Formula & Case & Theory & Distortion energy of the surface on adsorption [eV] & Adsorbate contribution to the deformation energy [eV] & Adsorbate-slab interaction energy, excluding deformation energies [eV] & E$_{ads}$,nl (nonlocal dispersion part of the adsorption energy) [eV] \\
\hline
MgCp2 adsorbed on bare α-quartz SiO2(0001), closed by siloxane bridges & molecular adsorbate, areal density 0.70 nm⁻² & r²SCAN+rVV10 & 0.00 & 0.00 & -0.44 & -0.33 \\